B3LYP-D4/C-PCM gives the first intermediate in the aqueous cleavage of the Si-O bond of Si(OPO(OH)2)(OSiH3)2-OSiH3 (a cluster model of SiO2) by H3PO4 (3 further explicit waters, etchant at 1 mol/L, associative path; at this point: adduct) a Si-O distance (bond to the leaving group) of 1.662 Å. optB88-vdW//rev-vdW-DF2 predicts that the reaction SiCl* + H* → HCl* + Si* on Mo/Si-terminated tetragonal MoSi2(110) (remark: the same calculation in rev-vdW-DF2 missed its lab check; only an estimate, as no saddle converged) has an activation barrier from the separately adsorbed reactants of 1.18 eV. LAK + Boltzmann transport with a constant mean free path predicts that ZrCo$_{3}$B$_{2}$ (R$\bar{3}$m) (r²SCAN geometry) (remark: the same calculation in r2SCAN missed its lab check; so anisotropic that a polycrystal's value can lie far from the mean) has an ordinary weak-field Hall coefficient at 295 K (negative if electron-like) (field along a) of 3.81 ×10⁻¹⁰ m³/C, an ordinary weak-field Hall coefficient at 295 K (negative if electron-like) (field along c) of -3.38 ×10⁻¹⁰ m³/C and an ordinary weak-field Hall coefficient at 295 K (negative if electron-like) (averaged over directions) of 1.42 ×10⁻¹⁰ m³/C. transition-state theory on PBE0-D3(BJ) with Lindemann falloff predicts that the gas-phase reaction Al(N(CH3)2)2Cp → AlH(N(CH3)2)Cp + CH3NCH2 (remark: the same calculation in ωB97M-V missed its lab check on main-group rates) has a log10 of the rate constant in s⁻¹ (300 °C, in 100 Pa of N2) of -2.6. RPBE at r2SCAN's lattice predicts that Ge on Al's site next to N on O's site in α-Al2O3 (R-3c) (charge 0, C1 symmetry, local vibrational mode: the only one) (remark: its lab check passed, but had no case like this) has a harmonic wavenumber of 934 cm-1. RPBE//rev-vdW-DF2 predicts that VAl$_{3}$(101) (I4/mmm) (outer planes as cut: Al/V/Al/Al at depths of 0.0/0.9/1.7/2.6 Å, axes: 3.8 × 3.8 × 8.3 Å) (remark: not checked against measurements) has a work function of 4.4 eV. transition-state theory on HSE06-D3(BJ)//r2SCAN+rVV10 gives the reaction O-H* + MoCl5 → O-MoCl4* + HCl at a full inhibitor layer of butanethiol (bound by BuSH + OH* → C4H9S* + H2O; 3.3 per nm²) on amorphous HfO$_{2}$ surface bearing 6.7 OH groups per nm² (1.19 nm² supercell, gas pressure 10 Pa) (remark: not checked against measurements; from a constrained structure, not a true saddle; one patch of a glass that a learned potential made; the products lie above the transition state; with estimated vibrations) a log10 of the rate constant of the reaction from the adsorbed state in s⁻¹ (400 °C) of 1.6. HSE06 (partly with r2SCAN force constants) + T-matrix and Boltzmann transport predicts that Ga on C's site in 3C-SiC (F-43m) (charge -1, no free-carrier scattering) (remark: the same calculation in r2SCAN missed its lab check on dopants that give free carriers; the defect's scattering is probably a little low; may not be converged in the phonon mesh) has a lattice thermal conductivity at 300 K (1e17 defects/cm³) of 537 W/(m K), a lattice thermal conductivity at 300 K (1e18 defects/cm³) of 508 W/(m K), a lattice thermal conductivity at 300 K (1e19 defects/cm³) of 398 W/(m K) and a lattice thermal conductivity at 300 K (1e20 defects/cm³) of 213 W/(m K). CCSD(T)//ωB97X-D3(BJ) gives the gas-phase dissociation SnMeI2 → SnI2 + CH3 (remark: not checked against measurements) a bond dissociation energy at 0 K of 1.08 eV. r2SCAN ΔSCF on r2SCAN+rVV10 geometries predicts that a Si atom (in C3H9Si; bonded to 3 C, and to O of the surface) of the adsorbed product of the step SiMe3(NMe2) → SiMe3* + NMe2* on clean (010) surface of β-Ga$_{2}$O$_{3}$ (θ = 0.73 nm⁻²) (remark: its lab check passed, but had no case like this; the surface is metastable, as it has a lower form; the product may have lower forms) has a core-level Si 2p3/2 binding energy (from the vacuum level of the adsorbate-free surface, calibrated to one measured line) of 106.91 eV. HSE06 (relaxed in HSE06) predicts that an H2O impurity (one molecule, intact or as two OH) in amorphous 3:2:1 In-Ga-Zn oxide (mean over sites beside voids, Fermi level at the conduction band minimum, against water vapour) (remark: a learned potential made the glass; not checked against measurements, and a related check on crystals missed; without dispersion) has a formation energy (charge 0, as two hydroxyls) of -0.83 eV and a formation energy (charge 0, as a whole molecule) of -0.26 eV. optB88-vdW//rev-vdW-DF2 gives the reaction MoCpN* → Mo(Cp)* + N* on Mo(110) (remark: this method puts whole depositions too far uphill) a reaction energy (each species adsorbed separately) of 0.39 eV. rev-vdW-DF2//r2SCAN+rVV10 predicts that MgCp2 adsorbed on β-Si3N4(0001) with 6.0 F and 6.0 NH per nm² (coverage 0.67 per nm², intact) (remark: not checked against measurements) has an adsorption energy (negative if bound) of -0.42 eV. HSE06 on r2SCAN geometries predicts that a Zn atom (bonded to 4 O at 1.89 to 2.05 Å) (the higher in coupling of 2 such) in amorphous InGaZnO4 of low density (5.24 g/cm³) (defect-free, quenched sample 1) (remark: such values missed their lab check; a learned potential made the glass) has a quadrupole coupling C_Q of ⁶⁷Zn of 23.4 MHz. r2SCAN + harmonic transition-state theory gives a Si DB (back bonds: 2 Ge, 1 Si) near the HfO$_{2}$/SiO$_{2}$/Si$_{0.75}$Ge$_{0.25}$(001) interface (Si$_{0.75}$Ge$_{0.25}$ pseudomorphic to Si) (0.6 Å into the Si0.75Ge0.25 from interface 4, the lower (001) face of Si0.75Ge0.25 against SiO2, total charge 0, reaction: Si• + HF → Si-F + H) (remark: one path at one site in one model; a route with other bond changes is lower; the released atom ends up bonded, not free; only H's modes are counted; no tunnelling; not checked against measurements) a kinetic isotope effect on the forward rate, hydrogen over deuterium (at 125 °C) of 6.3, a kinetic isotope effect on the forward rate, hydrogen over deuterium (at 400 °C) of 2.8, a kinetic isotope effect on the reverse rate, hydrogen over deuterium (at 125 °C) of 2.5 and a kinetic isotope effect on the reverse rate, hydrogen over deuterium (at 400 °C) of 1.8. LC-ωPBE-D3(BJ)/SMD//B3LYP-D4 predicts that the aqueous cleavage of the B-O bond of [BF3-OH]⁻ by HF (3 further explicit waters, etchant at 1 mol/L, direct path with no adduct) (remark: this method missed its lab check) has a Gibbs energy of the reactant complex relative to the separated reactants (25 °C) of 18.2 kJ/mol, a Gibbs energy of the transition state relative to the separated reactants (B-F forms and B-O breaks, 25 °C) of 119.7 kJ/mol and a Gibbs energy of the product complex relative to the separated reactants (25 °C) of 2.6 kJ/mol.